Relaxed structures from a DFT study of SiH2CH3 adsorbed on Co/Si-terminated CoSi(100) precovered with 20.5 Co per nm²

They can include metastable forms and reference structures, such as a clean host or a free molecule. Learned potentials proposed many of the starting structures, and made any amorphous part.

A slab (CCo72H5Si49, net moment 39.5 μB), relaxed in rev-vdW-DF2 with the first 48 atoms held:
127
Lattice="12.4992 0 0 -3.1248 9.3744 0 0 0 27.5" pbc="T T F"
Co 0 2.219 6
Co 6.25 2.219 6
Co 3.125 5.344 6
Co 9.374 5.344 6
Co 0 8.469 6
Co 6.25 8.469 6
Si 0.983 0 6.055
Si 7.232 0 6.055
Si 4.107 3.125 6.055
Si 10.357 3.125 6.055
Si 0.983 6.25 6.055
Si 7.232 6.25 6.055
Si 4.687 0.58 6.874
Si 10.937 0.58 6.874
Co 2.468 1.562 6.929
Co 8.718 1.562 6.929
Si 1.562 3.704 6.874
Si 7.812 3.704 6.874
Co -0.657 4.687 6.929
Co 5.593 4.687 6.929
Si -1.562 6.829 6.874
Si 4.687 6.829 6.874
Co 2.468 7.812 6.929
Co 8.718 7.812 6.929
Co 4.687 2.468 8.21
Co 10.937 2.468 8.21
Co 1.562 5.593 8.21
Co 7.812 5.593 8.21
Co -1.562 8.718 8.21
Co 4.687 8.718 8.21
Si 0.58 1.562 8.264
Si 6.829 1.562 8.264
Si 3.704 4.687 8.264
Si 9.954 4.687 8.264
Si 0.58 7.812 8.264
Si 6.829 7.812 8.264
Co 5.344 0 9.138
Co 11.594 0 9.138
Si 3.125 0.983 9.084
Si 9.374 0.983 9.084
Co 2.219 3.125 9.138
Co 8.469 3.125 9.138
Si 0 4.107 9.084
Si 6.25 4.107 9.084
Co -0.906 6.25 9.138
Co 5.344 6.25 9.138
Si 3.125 7.232 9.084
Si 9.374 7.232 9.084
Co 0.003 2.215 10.426
Co 6.252 2.213 10.426
Co 3.131 5.336 10.42
Co 9.376 5.341 10.423
Co 0 8.467 10.421
Co 6.254 8.466 10.427
Si 0.99 0.005 10.478
Si 4.114 3.119 10.475
Si 10.362 3.125 10.476
Si 0.991 6.243 10.463
Si 7.239 6.251 10.475
Si 4.114 9.373 10.476
Si 4.676 0.572 11.303
Si 10.927 0.575 11.302
Co 8.724 1.557 11.349
Si 1.552 3.689 11.301
Si 7.801 3.699 11.296
Co -0.652 4.682 11.346
Co 5.604 4.68 11.343
Si -1.578 6.825 11.293
Si 4.678 6.821 11.296
Co 2.487 7.801 11.336
Co 2.485 1.556 11.357
Co 8.729 7.813 11.35
Co 4.713 2.471 12.615
Co 10.954 2.465 12.611
Co 1.582 5.582 12.591
Co 7.836 5.591 12.609
Co -1.54 8.715 12.614
Co 4.709 8.711 12.614
Si 0.611 1.517 12.717
Si 6.85 1.509 12.718
Si 3.725 4.634 12.694
Si 9.976 4.641 12.719
Si 0.608 7.753 12.661
Si 6.858 7.764 12.71
Co 11.549 0.014 13.522
Co 2.161 3.133 13.518
Co 8.408 3.124 13.499
Co -0.961 6.256 13.488
Co 5.289 6.252 13.5
Co 2.169 9.369 13.49
Si 3.169 1.048 13.614
Si 9.403 1.021 13.564
Si 6.282 4.148 13.558
Si 0.027 4.152 13.565
Si 3.145 7.271 13.576
Si 9.41 7.286 13.57
Co 0.085 8.45 14.742
Co 0.056 2.243 14.805
Co 6.309 2.235 14.824
Co 3.2 5.329 14.794
Co 9.446 5.39 14.828
Co 6.314 8.474 14.811
Co 4.062 3.031 15
Co 10.285 3.081 15
Co 0.939 6.175 14.961
Co 7.18 6.183 14.995
Co -2.179 9.313 15.035
Co 4.035 9.309 14.994
Co 8.592 1.61 15.623
Co 5.475 4.736 15.618
Co -0.8 4.766 15.627
Co 8.584 7.878 15.633
Co 10.915 0.801 15.698
Co 2.267 1.738 15.715
Co 7.832 3.906 15.695
Co 1.514 3.972 15.733
Co 4.689 7.014 15.701
Co -1.533 7.061 15.71
Co 2.375 7.808 15.662
Co 4.72 0.726 15.751
Si -0.285 9.235 16.879
H 2.115 1.416 17.247
H 4.526 0.293 17.251
C -0.558 8.552 18.613
H -0.021 7.599 18.73
H -1.629 8.374 18.786
H -0.189 9.264 19.366

A slab (CCo72H5Si49, net moment 39.5 μB), relaxed in rev-vdW-DF2 with the first 48 atoms held:
127
Lattice="12.4992 0 0 -3.1248 9.3744 0 0 0 27.5" pbc="T T F"
Co 0 2.219 6
Co 6.25 2.219 6
Co 3.125 5.344 6
Co 9.374 5.344 6
Co 0 8.469 6
Co 6.25 8.469 6
Si 0.983 0 6.055
Si 7.232 0 6.055
Si 4.107 3.125 6.055
Si 10.357 3.125 6.055
Si 0.983 6.25 6.055
Si 7.232 6.25 6.055
Si 4.687 0.58 6.874
Si 10.937 0.58 6.874
Co 2.468 1.562 6.929
Co 8.718 1.562 6.929
Si 1.562 3.704 6.874
Si 7.812 3.704 6.874
Co -0.657 4.687 6.929
Co 5.593 4.687 6.929
Si -1.562 6.829 6.874
Si 4.687 6.829 6.874
Co 2.468 7.812 6.929
Co 8.718 7.812 6.929
Co 4.687 2.468 8.21
Co 10.937 2.468 8.21
Co 1.562 5.593 8.21
Co 7.812 5.593 8.21
Co -1.562 8.718 8.21
Co 4.687 8.718 8.21
Si 0.58 1.562 8.264
Si 6.829 1.562 8.264
Si 3.704 4.687 8.264
Si 9.954 4.687 8.264
Si 0.58 7.812 8.264
Si 6.829 7.812 8.264
Co 5.344 0 9.138
Co 11.594 0 9.138
Si 3.125 0.983 9.084
Si 9.374 0.983 9.084
Co 2.219 3.125 9.138
Co 8.469 3.125 9.138
Si 0 4.107 9.084
Si 6.25 4.107 9.084
Co -0.906 6.25 9.138
Co 5.344 6.25 9.138
Si 3.125 7.232 9.084
Si 9.374 7.232 9.084
Co 0.006 2.212 10.42
Co 6.251 2.216 10.423
Co 3.13 5.341 10.427
Co 9.375 5.342 10.421
Co 0.003 8.463 10.426
Co 6.252 8.465 10.426
Si 7.237 0 10.475
Si 4.114 3.127 10.475
Si 10.366 3.118 10.463
Si 0.989 6.248 10.476
Si 7.239 6.255 10.478
Si -2.136 9.369 10.475
Si 4.676 0.574 11.296
Si 10.926 0.565 11.301
Co 2.48 1.555 11.343
Co 8.723 1.557 11.345
Si 1.553 3.696 11.296
Si 7.797 3.7 11.292
Co -0.638 4.676 11.336
Si -1.574 6.822 11.303
Si 4.677 6.825 11.302
Co 2.475 7.806 11.349
Co 5.604 4.688 11.35
Co 8.735 7.806 11.357
Co 4.711 2.467 12.609
Co 10.956 2.457 12.591
Co 1.584 5.586 12.614
Co 7.834 5.591 12.614
Co -1.537 8.72 12.615
Co 4.705 8.715 12.611
Si 0.6 1.51 12.694
Si 6.851 1.517 12.719
Si 3.733 4.639 12.711
Si 9.983 4.628 12.66
Si 0.6 7.759 12.718
Si 6.861 7.767 12.716
Co 5.283 -0.001 13.499
Co 11.535 0.009 13.519
Co 2.164 3.128 13.5
Co 8.414 3.131 13.487
Co -0.956 6.244 13.49
Co 5.299 6.263 13.522
Si 3.157 1.023 13.558
Si 9.402 1.027 13.565
Si 0.02 4.146 13.576
Si 6.285 4.162 13.57
Si 3.154 7.271 13.564
Si 9.418 7.298 13.614
Co 9.459 5.324 14.74
Co 0.075 2.205 14.794
Co 6.321 2.265 14.827
Co 3.189 5.349 14.811
Co 0.059 8.485 14.825
Co 6.305 8.492 14.805
Co 4.055 3.058 14.995
Co 10.313 3.05 14.961
Co 0.91 6.185 14.994
Co 7.195 6.188 15.035
Co -2.188 9.282 15.001
Co 4.036 9.33 15
Co 2.35 1.612 15.619
Co 8.574 1.641 15.627
Co 5.459 4.754 15.633
Co 2.342 7.86 15.623
Co 4.707 0.781 15.695
Co 10.888 0.847 15.732
Co 1.563 3.889 15.7
Co 7.841 3.936 15.709
Co -0.751 4.685 15.662
Co -1.531 6.977 15.75
Co 4.666 7.051 15.699
Co 8.516 7.987 15.715
Si 9.089 6.109 16.877
H -1.72 6.54 17.248
H 8.363 7.663 17.246
C 8.819 5.422 18.61
H 9.35 4.466 18.721
H 7.746 5.253 18.786
H 9.195 6.129 19.365

A slab (CCo72H5Si49, net moment 38.7 μB), relaxed in rev-vdW-DF2 with the first 48 atoms held:
127
Lattice="12.4992 0 0 -3.1248 9.3744 0 0 0 27.5" pbc="T T F"
Co 0 2.219 6
Co 6.25 2.219 6
Co 3.125 5.344 6
Co 9.374 5.344 6
Co 0 8.469 6
Co 6.25 8.469 6
Si 0.983 0 6.055
Si 7.232 0 6.055
Si 4.107 3.125 6.055
Si 10.357 3.125 6.055
Si 0.983 6.25 6.055
Si 7.232 6.25 6.055
Si 4.687 0.58 6.874
Si 10.937 0.58 6.874
Co 2.468 1.562 6.929
Co 8.718 1.562 6.929
Si 1.562 3.704 6.874
Si 7.812 3.704 6.874
Co -0.657 4.687 6.929
Co 5.593 4.687 6.929
Si -1.562 6.829 6.874
Si 4.687 6.829 6.874
Co 2.468 7.812 6.929
Co 8.718 7.812 6.929
Co 4.687 2.468 8.21
Co 10.937 2.468 8.21
Co 1.562 5.593 8.21
Co 7.812 5.593 8.21
Co -1.562 8.718 8.21
Co 4.687 8.718 8.21
Si 0.58 1.562 8.264
Si 6.829 1.562 8.264
Si 3.704 4.687 8.264
Si 9.954 4.687 8.264
Si 0.58 7.812 8.264
Si 6.829 7.812 8.264
Co 5.344 0 9.138
Co 11.594 0 9.138
Si 3.125 0.983 9.084
Si 9.374 0.983 9.084
Co 2.219 3.125 9.138
Co 8.469 3.125 9.138
Si 0 4.107 9.084
Si 6.25 4.107 9.084
Co -0.906 6.25 9.138
Co 5.344 6.25 9.138
Si 3.125 7.232 9.084
Si 9.374 7.232 9.084
Co 0.006 2.219 10.422
Co 6.263 2.216 10.414
Co 3.132 5.344 10.428
Co 9.372 5.342 10.427
Co 0.004 8.462 10.424
Co 6.251 8.461 10.428
Si 0.991 0.001 10.472
Si 4.117 3.131 10.46
Si 10.364 3.127 10.469
Si 7.234 6.248 10.481
Si 0.99 6.25 10.479
Si 4.116 9.365 10.476
Si 4.674 0.557 11.295
Si 10.93 0.571 11.295
Co 2.479 1.56 11.337
Co 8.737 1.554 11.338
Si 1.556 3.703 11.301
Si 7.799 3.7 11.299
Co -0.649 4.685 11.341
Si -1.574 6.831 11.292
Si 4.676 6.817 11.313
Co 8.725 7.811 11.348
Co 5.599 4.682 11.351
Co 2.478 7.805 11.358
Co 4.737 2.448 12.55
Co 10.96 2.467 12.599
Co 1.584 5.595 12.614
Co 7.814 5.59 12.627
Co -1.531 8.726 12.61
Co 4.706 8.708 12.625
Si 0.612 1.527 12.694
Si 6.867 1.498 12.68
Si 9.97 4.642 12.698
Si 0.61 7.773 12.738
Si 6.854 7.752 12.72
Si 3.739 4.63 12.751
Co 5.301 0.014 13.526
Co 11.553 0.014 13.506
Si 9.41 1.018 13.548
Co 8.432 3.12 13.488
Co 2.157 3.156 13.503
Co 5.289 6.239 13.53
Co -0.976 6.259 13.485
Si 9.405 7.285 13.549
Si 3.151 1.07 13.569
Si 6.279 4.128 13.586
Si 0.005 4.152 13.556
Si 3.151 7.259 13.588
Co 0.075 2.216 14.793
Co 6.418 2.167 14.785
Co 9.425 5.379 14.783
Co 6.339 8.485 14.804
Co 0.088 8.563 14.836
Co 4.224 2.935 14.878
Co 3.194 5.355 14.863
Co 0.973 0.002 14.999
Co 10.313 3.088 14.986
Co 0.894 6.268 14.973
Co 4.076 9.297 15.05
Co 7.168 6.202 15.072
Co 8.662 1.6 15.627
Co -0.84 4.818 15.622
Co 8.632 7.906 15.608
Co 4.716 0.778 15.748
Co 10.969 0.792 15.709
Co 2.353 1.767 15.671
Co 7.856 3.874 15.701
Co 1.379 4.026 15.655
Co 5.459 4.727 15.683
Co -1.551 7.081 15.671
Co 2.376 7.829 15.67
Co 4.738 7.012 15.761
H 6.97 5.177 16.457
H 3.9 8.362 16.471
Si 3.384 3.929 16.723
C 3.544 3.985 18.601
H 4.584 3.796 18.905
H 3.239 4.977 18.963
H 2.893 3.227 19.059

A slab (CCo72H5Si49, net moment 38.8 μB), relaxed in rev-vdW-DF2 with the first 48 atoms held:
127
Lattice="12.4992 0 0 -3.1248 9.3744 0 0 0 27.5" pbc="T T F"
Co 0 2.219 6
Co 6.25 2.219 6
Co 3.125 5.344 6
Co 9.374 5.344 6
Co 0 8.469 6
Co 6.25 8.469 6
Si 0.983 0 6.055
Si 7.232 0 6.055
Si 4.107 3.125 6.055
Si 10.357 3.125 6.055
Si 0.983 6.25 6.055
Si 7.232 6.25 6.055
Si 4.687 0.58 6.874
Si 10.937 0.58 6.874
Co 2.468 1.562 6.929
Co 8.718 1.562 6.929
Si 1.562 3.704 6.874
Si 7.812 3.704 6.874
Co -0.657 4.687 6.929
Co 5.593 4.687 6.929
Si -1.562 6.829 6.874
Si 4.687 6.829 6.874
Co 2.468 7.812 6.929
Co 8.718 7.812 6.929
Co 4.687 2.468 8.21
Co 10.937 2.468 8.21
Co 1.562 5.593 8.21
Co 7.812 5.593 8.21
Co -1.562 8.718 8.21
Co 4.687 8.718 8.21
Si 0.58 1.562 8.264
Si 6.829 1.562 8.264
Si 3.704 4.687 8.264
Si 9.954 4.687 8.264
Si 0.58 7.812 8.264
Si 6.829 7.812 8.264
Co 5.344 0 9.138
Co 11.594 0 9.138
Si 3.125 0.983 9.084
Si 9.374 0.983 9.084
Co 2.219 3.125 9.138
Co 8.469 3.125 9.138
Si 0 4.107 9.084
Si 6.25 4.107 9.084
Co -0.906 6.25 9.138
Co 5.344 6.25 9.138
Si 3.125 7.232 9.084
Si 9.374 7.232 9.084
Co 0.006 2.216 10.425
Co 6.252 2.216 10.423
Co 3.129 5.34 10.423
Co 9.375 5.34 10.425
Co 0.002 8.466 10.423
Co 6.255 8.46 10.424
Si 0.988 0.001 10.473
Si 4.118 3.126 10.48
Si 10.364 3.123 10.47
Si 0.989 6.25 10.472
Si 7.237 6.245 10.478
Si 4.115 9.37 10.469
Si 4.674 0.577 11.294
Si 10.925 0.57 11.298
Co 2.481 1.562 11.346
Co 8.732 1.552 11.332
Si 1.554 3.7 11.298
Si 7.798 3.696 11.305
Co -0.648 4.681 11.344
Si -1.576 6.824 11.294
Si 4.678 6.817 11.3
Co 2.475 7.808 11.344
Co 8.727 7.808 11.348
Co 5.612 4.676 11.363
Co 4.719 2.464 12.622
Co 10.963 2.465 12.603
Co 1.577 5.591 12.607
Co 7.828 5.592 12.616
Co -1.547 8.714 12.608
Co 4.706 8.714 12.599
Si 0.608 1.515 12.703
Si 6.86 1.517 12.691
Si 3.737 4.64 12.704
Si 9.975 4.638 12.7
Si 0.598 7.764 12.707
Si 6.853 7.752 12.715
Co 5.282 0.006 13.494
Co 11.541 0.003 13.508
Co 2.178 3.142 13.516
Co 8.431 3.119 13.484
Co 5.279 6.249 13.503
Co -0.965 6.251 13.494
Si 3.15 1.029 13.558
Si 9.399 1.033 13.556
Si 0.03 4.148 13.56
Si 3.152 7.276 13.561
Si 9.397 7.267 13.569
Si 6.311 4.186 13.681
Co 0.084 2.229 14.803
Co 6.359 2.197 14.792
Co 9.434 5.33 14.794
Co 3.161 5.353 14.789
Co 0.064 8.495 14.812
Co 6.318 8.513 14.8
Co 10.314 3.034 14.992
Co 4.108 3.054 14.999
Co 0.91 6.2 14.997
Co 7.171 6.257 15.001
Co -2.187 9.318 14.994
Co 4.044 9.317 14.975
Co 2.355 1.646 15.621
Co -0.784 4.738 15.618
Co 2.337 7.875 15.625
Co 8.618 7.877 15.647
Co 4.696 0.789 15.69
Co 10.973 0.773 15.717
Co 8.647 1.54 15.662
Co 7.902 3.82 15.707
Co 1.553 3.918 15.71
Co 5.338 4.833 15.722
Co -1.558 7.021 15.688
Co 4.65 7.089 15.687
Si 7.087 5.407 17.076
H 7.979 3.948 17.281
H 5.518 4.769 17.321
C 7.395 6.136 18.773
H 8.458 6.398 18.872
H 6.795 7.048 18.904
H 7.131 5.416 19.561
